HSE predicts that a N_Si center in Ca3SiO (space group Imma) has a trap level Et − Ev (+1/0) of 0.50 eV and a trap depth Ec − Et (+1/0) of 0.09 eV.